Calculated properties

a free-standing (-111) film of 6 cation layers cut from monoclinic (P21/c) Hf0.5Zr0.5O2 (Hf and Zr in alternate planes, bare, doped with 2 Sm for Hf and 1 O vacancy per 44 Å² cell, dopants in the middle layers) was studied in r²SCAN+rVV10 (remark: not checked against measurements), where its Sm dopant solution energy vs. bixbyite Sm2O3 taken in and monoclinic HfO2 expelled equals 0.788 eV per Sm and its absolute change in vacuum-level offset upon doping equals 0.54 eV.